DFT results

compound  space group  system  method  remark  result
GeBi3SbTe7  P3m1, #156  neutral Te self-interstitial, 36-atom host supercell, chemical potentials taken from the elemental phases  SevenNet-l3i5 (machine-learned potential)  doubtful: it includes the strain energy of another functional's geometry  E_f 1.67 eV
Si2CGe (11-20)  R3m, #160  3.5 Å thick  PW91  -  IP 4.92 eV
MgAg2  C2/m, #12  neutral Ag vacancy (site 3 of 3), 36-atom cell, Ag-rich growth conditions  AM05  doubtful: it includes the strain energy of another functional's geometry  E_f 1.18 eV
L10 NiCu  P4/mmm  (110) surface, 13.8 Å film  r²SCAN  -  surface formation energy 2.21 J m-2
Ti3CN2 (001)  Immm, #71  18.0 Å thick  WC  -  N(E) within ~0.2 eV of E_F 0.368 states/eV per atom
ordered Na0.5Li2.5P (11-20)  P3m1, #156  6.5 Å thick  GGA-PBEsol  -  IP 3.43 eV
TiNbH4  R-3m, #166  Mo substitutional on Ti, substitution level 1/4  optB88-vdW  doubtful: it includes the strain energy of another functional's geometry  energy of substitution 1.68 eV
TiTaRuCo (110)  P4mm, #99  8.7 Å thick  GGA-PBE  -  average nearest-neighbor distance 2.562 angstrom; geometric slab thickness excluding atomic radii 6.646 angstrom; shortest interatomic contact 2.413 angstrom
TiIrO4 (100)  Cmmm, #65  9.6 Å thick  GGA-PBEsol  -  N(E) within ~0.2 eV of E_F 0.622 states/eV per atom
ordered Ba0.5Sr0.5HfO3 (100)  I-42m, #121  8.7 Å thick  GGA-PBEsol  -  electron affinity (EA) 2.30 eV
SrSnP  P4/nmm, #129  -  GGA-PBEsol  -  enthalpy of formation -0.77 eV per atom
CaNiZnP2  I-4m2, #119  neutral H at an interstitial site, 25-atom host supercell, chemical potentials taken from the elemental phases  r²SCAN  -  E_f 0.76 eV
PtSeTe (11-20)  P3m1, #156  7.8 Å thick  rev-vdW-DF2  -  work function φ 5.12 eV
Ga3Al2P4As  Cm  -  GGA-PBEsol  without LO-TO splitting  highest phonon wavenumber at q = 0 (without LO–TO splitting) 435 1/cm
InGa2As2Sb  P3m1, #156  neutral antisite In on the As sublattice (next to 1 Ga and 3 In), supercell size: 24 atoms  GGA-PBEsol  -  N(E) within ~0.4 eV of E_F 0.169 states/eV per atom
alpha-ThSi2-type LaSi2 (100)  I4_1/amd, #141  6.4 Å thick  GGA-PBEsol  -  N(E) within ~0.2 eV of E_F 0.649 states/eV per atom